Calculated properties

[PBEsol on rescaled r²SCAN geometries] HfN (Fm-3m, no. 225), Cl bound to the N vacancy (remark: not checked against measurements; the small cell strains the interstitial, raising its energy): log10 of the vacancy-to-host-atom ratio at which half of the chlorine is trapped at 100 °C = -76.4, log10 of the vacancy-to-host-atom ratio at which half of the chlorine is trapped at 400 °C = -42.1, log10 of the vacancy-to-host-atom ratio at which half of the chlorine is trapped at 800 °C = -26.2